DFT (r2SCAN) gives the (116) surface plane of chalcopyrite ZnSnP2 a γ_surf of 0.91 J/m². DFT (r2SCAN) predicts that the (102) surface of LiCu7P8N16 [I-4] (remark: may be polar) has a γ_surf of 1.69 J/m². DFT (r2SCAN) predicts that the (331) surface of Mg3MnNi2 [Fd-3m] has a γ_surf of 1.39 J/m². RPBE predicts that the (100) surface plane of orthorhombic CaRh2Sn4 [#62] has a RPBE adsorption energy of H of -0.02 eV, an energy of adsorption of CO (GGA-RPBE) of -0.991 eV and a DFT-RPBE adsorption energy of atomic hydrogen minus that of CO of 0.97 eV. r2SCAN+rVV10 predicts that the (112) surface of FeIn3 [P42/mnm] has a γ_surf of 0.97 J/m². r2SCAN+rVV10 predicts that monoclinic AgMnBr4 [#14] has a cell volume per atom of 26.6 Å³ per atom. DFT (r2SCAN) predicts that orthorhombic Rb2RuO4 [#62] has a largest atom-resolved magnetic moment of 0.79 Bohr magnetons, a net magnetization of 0.00 T and an E(lowest non-FM order) − E(FM) of -4 meV per magnetic atom. RPBE predicts that the (110) surface of Nb21S8 [I4/m] has a RPBE adsorption energy of H of -1.15 eV.